1. Bi2Te3, sheet: optB88-vdW ionization energy 5.60 eV
2. Pb4Te3Se, sheet: GGA-PBE (remark: doubtful) ionization energy 4.59 eV
3. PtS2, sheet, +2% biaxial strain in its plane: GGA-PBEsol ionization energy 6.31 eV
4. MoWS4, sheet, +1% biaxial strain in its plane: GGA-PBE ionization energy 5.78 eV